* tetragonal BaLa₂Sb₂ in P4/mbm: r2SCAN largest atomic moment 0.16 μB, magnetisation 0.00 T, size of the spin polarisation at Fermi level 0.00 %, lead of parallel spins over the best other order -20 meV per magnetic atom
* cubic Ba₈ScHf₃Ta₄O₂₄ in Pm3̄m, compare: mixture: RPBE against the same mixture relaxed again energy in RPBE above the mixture of its competing phases 34 meV per atom
* monoclinic OsRh₃₁Ge₁₆ in Pm: r2SCAN formation energy -0.4 eV per atom
* Ta4BC3 in Pm-3m: r2SCAN formation energy -0.7 eV per atom
* Co5Ni3Pt7 in Cmmm: r2SCAN calculated band gap 0.0 eV
* hexagonal W₂Be₃Si (0001) in P6₃/mmc: r2SCAN surface energy 2.4 J/m²
* triclinic Li₂MgGa₄Te₈ in P1: HSE06 calculated band gap 2.3 eV
* Ti2BN in Cmcm: r2SCAN shear modulus 188 GPa, Young's modulus 450 GPa